Calculated properties

| Crystal | Space group | System | Method | Remark | Total magnetic moment per atom [μB/atom] |
|---|---|---|---|---|---|
| W₃Fe intermetallic | Cmmm | - | DFT-HSE06 | - | 0.63 |
| Ca₂MnSeO₆ | I4/m | - | DFT-PBEsol | not the ground state | 0.30 |
| BaSr₂NiS₃O | C2/c | - | DFT-HSE06 | - | 0.25 |
| VSi2I6 | C2/m | - | LC-ωPBE | - | 0.33 |
| Fe₂CrCSn | P4/mmm | - | DFT-r2SCAN | - | 1.30 |
| Pt₄Ni₆LiAu intermetallic | I4/mmm | - | DFT-r2SCAN | - | 0.48 |
| CrCo₃ intermetallic | Pm3̄m | - | OFR2 | doubtful: the cell isn't fully relaxed | 0.01 |
| lanthanum iron zinc oxide La₂FeZnO₆ | R3̄ | pressurized to 5 GPa | AM05 | - | 0.20 |
| strontium vanadium fluoride SrVF₆ | R3̄m | under biaxial strain of -1% in the (112̄0) plane | DFT-r2SCAN | - | 0.12 |
| FePt₂Ni intermetallic | P4/mmm | ε_[001] = -2.25%, uniaxial | DFT-PBEsol | - | 1.17 |
| manganese telluride | Cmc2₁ | (100) biaxial strain, ε_∥ = +2.4%, ε_⊥ = 0 | optB88-vdW+U+SOC | - | 0.00 |
| tricobalt nitride | P6₃22 | ε_[0001] = +0.75%, uniaxial | DFT-PBEsol | - | 0.62 |
| barium osmium bismuth oxide Ba₂OsBiO₆ | R3̄ | - | HISS | not the ground state | 0.30 |
| ScZrNi₂ intermetallic | Fm3̄m | in the ScZrRu₂ lattice | DFT-PBEsol | - | 0.00 |
| VRuIrGa intermetallic | F4̄3m | pressurized to 1.5 GPa | DFT-r2SCAN | - | 0.25 |
| HfTaMn₂ intermetallic | P4/mmm | - | optB88-vdW | - | 0.00 |